DFT results

With DFT-PBEsol, we obtain for Mn impurity at the Σ9 (221)[1$\bar{1}$0] symmetric tilt grain boundary in face-centered cubic Ir (area per solute atom of 0.89 nm²) (remark: the same calculation in r2SCAN missed its lab check) a minimum segregation energy over all sites, relative to a substitutional site in bulk Ir (negative if bound) of -0.07 eV.

Calculations on interfacial Si in the Ir(111)/Ti-TiN(111) coincidence interface (Ti-terminated TiN) (most open Ir site substituted (one solute per 1.02 nm²), 16:13 commensurate cells, misorientation 13.9°, TiN strains 0.8% and 0.8%) with DFT-r2SCAN (remark: not checked against measurements; an idealized interface, with no sites tried inside the TiN) yield an energy of the segregated solute minus that of the solute on a substitutional site in bulk Ir of 0.26 eV.